Calculated properties

When MoZrN2 (P-6m2) is calculated with DFT (LDA), the E_form is -1.49 eV/atom. When Co2Na2Si2O7 (Ama2) is calculated with PBE+U, the E_form is -2.42 eV/atom. We ran DFT (PBEsol) on AgRu2Ta (Fm-3m) and found that its E_form is 0.14 eV/atom. When DyLiS2 (R-3m) is calculated with DFT (PBE), the E_form is -1.80 eV/atom. We ran DFT (PBE) on GaIn2ScO6 (R3) (remark: doubtful: it includes the strain energy of another functional's geometry) and found that its E_form is -2.06 eV/atom. We ran DFT (PBEsol) on Hf4CN3 (C2/m) (C2/m atomic arrangement with 38% mixed pairs) and found that its E_form is -1.78 eV/atom. We ran vdW-DF2 on Li3AgAuBr5 (Imm2) and found that its E_form is -1.30 eV/atom. When ordered SrHf0.5Zr0.5O3 (Pmm2) is calculated with MACE-MPA-0 (machine-learned potential), the E_form is -3.44 eV/atom. When AlMg10As (Amm2) is calculated with DFT (PBEsol), the E_form is -0.03 eV/atom. When ordered Cd0.5Hg0.5S (R3m) is calculated with PET-OMAD-S (machine-learned potential), the E_form is -0.41 eV/atom. When ReNBr (P-6m2) is calculated with rVV10, the E_form is 0.48 eV/atom. When BaCdPF (P4/nmm) is calculated with DFT (PBE) (remark: doubtful: it includes the strain energy of another functional's geometry), the E_form is -1.95 eV/atom. We ran DFT (PBEsol) on ordered Cd0.5Mg0.5Te (P-4m2) and found that its E_form is -0.59 eV/atom. When a two-dimensional (2D) nanosheet of ordered ReSe0.5S1.5 is calculated with DFT (PBEsol), the E_form is -0.41 eV/atom. We ran RPBE on Cu5Ni (P4/mmm) and found that its E_form is 0.02 eV/atom. We ran DFT (r2SCAN) on ordered Na0.5Li0.5GaSe2 (C222_1) and found that its E_form is -0.99 eV/atom. We ran DFT (PBE) on FeCeSi (P4/nmm) (remark: doubtful: it includes the strain energy of another functional's geometry) and found that its E_form is -0.59 eV/atom. When PtPdNi2Ge4 (Pm) is calculated with rSCAN (remark: doubtful: it includes the strain energy of another functional's geometry), the E_form is -0.34 eV/atom. When ordered Sc0.5Ga0.25Al0.25N (R3m) is calculated with DFT (PBE), the E_form is -1.20 eV/atom. When Au7GeSi (P3m1) is calculated with PW91 (remark: doubtful: it includes the strain energy of another functional's geometry), the E_form is 0.09 eV/atom. When Sn2SbTaO6 (Pmm2) is calculated with revTPSS (remark: doubtful: it includes the strain energy of another functional's geometry), the E_form is -1.64 eV/atom. When SbNbO4 (Pnna) is calculated with MACE-MPA-0+D3(BJ) (machine-learned potential), the E_form is -2.26 eV/atom. When PbAl2SrO6 (R32) is calculated with MACE-MPA-0 (machine-learned potential), the E_form is -2.43 eV/atom. When Cs2HfCl3I3 (R3m) is calculated with SevenNet-l3i5+D3(BJ) (machine-learned potential), the E_form is -1.87 eV/atom. We ran DFT (PBEsol) on WSiO4 (F-43m) and found that its E_form is -1.84 eV/atom. We ran DFT (PBE) on ordered Hf0.5Zr0.25Ti0.25O2 (I-42m) (remark: doubtful: it includes the strain energy of another functional's geometry) and found that its E_form is -3.31 eV/atom. We ran PBE+U on CoCu3Rb4F12 (Amm2) and found that its E_form is -2.42 eV/atom. We ran DFT (PBEsol) on AlBiO3 (I4/mcm) and found that its E_form is -2.20 eV/atom. We ran r2SCAN+rVV10 on ZrSSe (P3m1) and found that its E_form is -1.72 eV/atom. We ran MACE-MPA-0 (machine-learned potential) on In3PAsSb (Cm) and found that its E_form is -0.19 eV/atom. We ran PBE+D3(BJ) on CuGaTe2 (P4/mmm) (remark: doubtful: it includes the strain energy of another functional's geometry) and found that its E_form is -0.06 eV/atom. In experiments on CuGaTe2 (I-42d), the formation enthalpy is -168.2 kJ/mol. We ran DFT (PBEsol) on HgTe (P6_3/mmc) and found that its E_form is -0.02 eV/atom. In experiments on HgTe (F-43m), the formation enthalpy is -7.6 kcal/mol, or -0.165 eV/atom (298 K).